DFT results

With rev-vdW-DF2//PBE0-D3(BJ), we obtain for the gas-phase reaction SiH3CH3 → SiHCH3 + H2 (remark: not checked against measurements) a reaction enthalpy at 298 K of 223.7 kJ mol⁻¹.